Calculated properties

1. CuAu-I-type NiMn: WC net magnetic moment 2.19 μB/atom
2. CoAlCu2 (P4mm, #99), in the unit cell of CoNiCu2: DFT-PBE net magnetic moment 0.14 μB/atom
3. HfNbVTiO8 (Pmmm, #47): DFT-PBEsol net magnetic moment 0.15 μB/atom
4. LaCeCu2Sn2 (P-3m1, #164), biaxially strained by +3% in the (11-20) plane: DFT-PBE net magnetic moment 0.15 μB/atom
5. ErS (F-43m, #216), (001) in-plane biaxial strain of -2.25%, no out-of-plane cell relaxation: DFT-PBE net magnetic moment 1.18 μB/atom
6. Cr2F5 (C2/c, #15), uniaxial [010] strain of -0.75%: DFT-PBE net magnetic moment 1.00 μB/atom
7. Li4NbCu3O8 (C2/m, #12): PBE+U net magnetic moment 0.22 μB/atom
8. Fe3Co3Ga2C (P4mm, #99): DFT-PBE net magnetic moment 0.81 μB/atom
9. A-type Eu2O3 (P-3m1, #164): DFT (r2SCAN) net magnetic moment 2.40 μB/atom
10. NiAs-type CrSb (P63/mmc, #194), ferromagnetic order: DFT-PBE net magnetic moment 1.37 μB/atom
11. MnBi2Se2Te2 (R3m, #160), biaxially strained by +1% in the (0001) plane: DFT-PBE net magnetic moment 0.71 μB/atom
12. Mn5S4Se (R3m), on the lattice of Cd5S4Se: LAK net magnetic moment 2.50 μB/atom
13. Li2MnCoAs2 (P-4m2, #115): DFT-PBE (remark: doubtful) net magnetic moment 0.25 μB/atom
14. BiFeO2S (P4mm): HSEsol (remark: not the ground state) net magnetic moment 1.00 μB/atom
15. CoAl (Cm, #8), biaxially strained by -2% in the (010) plane: DFT-PBEsol net magnetic moment 0.09 μB/atom
16. MoFeIr2B2 (Pmn21, #31), biaxially strained by +1% in the (010) plane: DFT-PBEsol net magnetic moment 0.34 μB/atom
17. CrAsO4 (I-4, #82): optB86b-vdW+U net magnetic moment 0.50 μB/atom
18. Fe5PO8 (C2, #5): DFT (r2SCAN) net magnetic moment 0.00 μB/atom
19. VSnS4 (Cmmm): DFT-PBEsol net magnetic moment 0.17 μB/atom
20. LiMnRhO4 (Imma, #74), +2% uniaxial deformation along [100], cell otherwise fixed: DFT-PBEsol net magnetic moment 0.43 μB/atom
21. MnFe2Ni9 (Cmmm), at 6 GPa: DFT (LDA) net magnetic moment 1.15 μB/atom
22. Co4Zr3Ge6 (I4/mmm): DFT-PBE net magnetic moment 0.00 μB/atom
23. La3Cr2Ga7 (Cmmm, #65): DFT-PBE net magnetic moment 0.47 μB/atom
24. Co5Pd3 (Pm): DFT-PBEsol net magnetic moment 1.20 μB/atom